m-Hf0.5Zr0.5O2 (space group P21/c) with substitutional Y at 6.25% of cation sites and F at 3.12% of anion sites, fully relaxed Hf15Zr15Y2O62F2 supercell, one special quasi-random structure / r2SCAN meta-GGA (remark: not checked against measurements) / shortest edge of the pseudocubic cell: 5.164 Å / middle edge of the pseudocubic cell: 5.215 Å / longest edge of the pseudocubic cell: 5.333 Å
monoclinic (P21/c) Hf0.25Zr0.75O2 with Ca on 3.12% of the cation sites and compensating vacancies on 1.56% of the O sites, stress-free, one quasi-random Zr24Hf7CaO63 cell / HSE06 hybrid DFT (remark: not checked against measurements) / shortest edge of the pseudocubic cell: 5.154 Å / middle edge of the pseudocubic cell: 5.198 Å / longest edge of the pseudocubic cell: 5.325 Å
P42/nmc tetragonal ZrO2, In on 12.5% of cation sites, compensating O vacancies on 3.12% of O sites, fully relaxed Zr28In4O62 supercell, one special quasi-random structure / r2SCAN meta-GGA (remark: not checked against measurements) / shortest edge of the pseudocubic cell: 5.100 Å / middle edge of the pseudocubic cell: 5.110 Å / longest edge of the pseudocubic cell: 5.203 Å
antipolar Pbca phase of HfO2 with Ca substituted on 3.12% of the cation sites and 1.56% of the O sites vacant for charge compensation, epitaxially strained to the (001) plane of the polar phase at -1% biaxial strain, in its own lowest-energy orientation, single Hf31CaO63 SQS / r2SCAN meta-GGA (remark: not checked against measurements) / shortest edge of the pseudocubic cell: 4.983 Å / middle edge of the pseudocubic cell: 5.106 Å / longest edge of the pseudocubic cell: 5.198 Å